tetragonal TaNbCo4Al6 intermetallic [I4/mmm], -0.5% biaxial strain in the (100) plane; HSE06; calculated VBM–CBM gap 0.00 eV